Computed values

Q: What does r2SCAN meta-GGA give for 4H-zinc sulfide?
A: The dE_g/dT due to thermal expansion at 300 K is -0.09 meV/K, the band gap shift due to zero-point lattice expansion is -26 meV and the lattice-expansion term of the band-gap renormalisation at 300 K is -40 meV.

Task: estimate the r2SCAN meta-GGA result for HfSe3 (space group P21/m).
Answer: fixed-lattice el-ph contribution to dE_g/dT at 300 K -0.30 meV/K, band gap ZPR at fixed lattice parameters -74 meV and phonon-induced band gap shift at 300 K (fixed lattice, including zero-point motion) -128 meV

Q: What does r2SCAN meta-GGA give for HgCd3Te4 (space group P-43m, #215)?
A: The fixed-lattice el-ph contribution to dE_g/dT at 300 K is -0.11 meV/K, the band gap ZPR at fixed lattice parameters is -27 meV and the phonon-induced band gap shift at 300 K (fixed lattice, including zero-point motion) is -52 meV.

Q: What does r2SCAN meta-GGA give for Pb2ZrTiO6 (space group I4mm)?
A: The fixed-lattice el-ph contribution to dE_g/dT at 300 K is -0.35 meV/K, the band gap ZPR at fixed lattice parameters is -291 meV and the phonon-induced band gap shift at 300 K (fixed lattice, including zero-point motion) is -347 meV.